| Crystal | Space group | System | Method | Height relative to the unrelaxed step edge [Å] | in-plane offset Δx from the unrelaxed step edge in the step-down direction [Å] | Minimum Al-Cu distance [Å] |
|---|---|---|---|---|---|---|
| copper (Cu) | Fm-3m | solute Al on the (111) surface, Al_ad bound to the close-packed B-step with a triangular microfacet, one adatom per 7.6 Å step length, non-reconstructed (332) vicinal slab, 11.7 Å terraces | DFT (PBEsol) | -0.14 | 2.09 | 2.43 |